Task: estimate the vdW-DF-C09 result for HgSbP (R3m).
Answer: G_Hill 17.97 GPa, Hill-averaged Young's modulus 48.00 GPa, second-order elastic constant C11 80.88 GPa, second-order elastic constant C12 46.79 GPa, second-order elastic constant C13 32.42 GPa and second-order elastic constant C33 62.45 GPa

Q: What does DFT (r2SCAN) give for Zr₂TiRh₃ (Immm)?
A: The formation energy per atom is -0.9 eV atom⁻¹.

Task: estimate the hybrid DFT (HSE06) result for Al₂SSe₂ (Cc) (-0.5% axial strain in the [001] direction).
Answer: volume per atom 24 Å³ per atom

Task: estimate the SevenNet-l3i5 (machine-learned potential) result for Co₂RuNi₂Al₅ (P4mm).
Answer: second-order elastic constant C44 76.71 GPa, VRH Poisson's ratio 0.342, vL (polycrystal) 6.442 km s⁻¹, aggregate shear-wave velocity VS 3.155 km s⁻¹ and elastic-constant Debye temperature TD 457.1 K

Task: estimate the DFT (PBEsol) result for SrCu₃Ge₄O₁₂ (Im3̄) (ε_biax = +1% in the (001) plane).
Answer: largest atomic spin magnetic moment 0.609 μ_B, strain energy Es 2.314 meV atom⁻¹ and mean in-plane normal stress in the tension-positive convention 4.277 GPa

Task: estimate the DFT-LDA result for C₄Te₆ (P2₁/c).
Answer: theoretical bandgap 0.3 eV

Task: estimate the HSE03 result for Mg₃La₃Pt₂Ag (P6̄2m).
Answer: theoretical bandgap 0.0 eV

Q: What does DFT (r2SCAN) give for CrFe₅Al₂ (I4/mmm) (-2.4% axial strain in the [001] direction) (remark: doubtful: it relaxed to a cell whose proportions differ from the given one's by over 8%)?
A: The volume per atom is 12 Å³ per atom.

Task: estimate the DFT-LDA result for Ti4FeAl5 (P4/mmm).
Answer: electronic density of states near the Fermi level (within about 0.2 eV) 0.925 states/eV per atom

Q: What does DFT (r2SCAN) give for W2Co3PtNi2 (Pmm2) (on the lattice of Fe2Co3PtNi2)?
A: The elastic-constant Debye temperature TD is 432.7 K.

Task: estimate the hybrid DFT (HSE06) result for Ta₂CrSi₂C₅ (P3m1) (remark: doubtful).
Answer: theoretical bandgap 0.0 eV

Task: estimate the B1WC result for SrFeBi₂O₆ (R3) (+3% axial strain in the [0001] direction).
Answer: total magnetic moment per atom 0.4 μB per atom